DFT results

HSE06 predicts that AgCsMgTe2 (space group I-4m2) has a calculated lowest direct bandgap of 2.480 eV.

evGW@r2SCAN gives AlSe3TeTlZn (space group P1) (-1.5% biaxial strain in the (001) plane) a calculated lowest direct bandgap of 1.518 eV.

rMS-RPBEl predicts that ordered W0.5Mo0.5S0.25Se1.75 (space group P3m1) has a calculated lowest direct bandgap of 0.710 eV.

LDA gives MgSe2Sr (space group R-3m) (+0.5% biaxial strain in the (0001) plane) a calculated lowest direct bandgap of 2.228 eV.

LDA predicts that ordered In0.2Ga0.2Al0.6N (space group R3m) (-1.5% biaxial strain in the (0001) plane) has a calculated lowest direct bandgap of 1.399 eV.

LDA predicts that ordered In0.8Al0.2P0.8Sb0.2 (space group Imm2) has a calculated lowest direct bandgap of 0.278 eV.

CAM-B3LYP predicts that As2BaO11Ta2 (space group R-3m) (-2.4% biaxial strain in the (11-20) plane) has a calculated lowest direct bandgap of 7.604 eV.

LDA+U predicts that sodium digermanate (Na2Ge2O5) (space group C2/m) (on the lattice of Na2Ti2O5) has a calculated lowest direct bandgap of 0.620 eV.

GGA-PBEsol predicts that GeO4Ti (space group I-4m2) has a calculated lowest direct bandgap of 2.661 eV.

M06-SX predicts that ordered HgS0.5Se0.25Te0.25 (space group I-42m) (on the lattice of Cd4S2SeTe) has a calculated lowest direct bandgap of 0.154 eV.

HSE06 predicts that Ga5N4P (space group Imm2) has a calculated lowest direct bandgap of 0.636 eV.

HISS gives ordered Ba1.5Sr0.5SnS4 (space group C2) a calculated lowest direct bandgap of 4.176 eV.